Computed values

- GeSi$_5$ [Imm2], at 4 GPa: Tersoff (force field) cell volume per atom 19.7 Å3/atom
- Sr2HfRuO6 [I4/m], +2% biaxial strain in the (100) plane: RPBE cell volume per atom 13.8 Å3/atom
- LuYOsMg [F$\bar{4}$3m]: PET-MAD-S 1.6 (machine-learned potential) cell volume per atom 21.3 Å3/atom
- SiGe [Cm], at 1 GPa: GFN1-xTB (tight binding) cell volume per atom 23.6 Å3/atom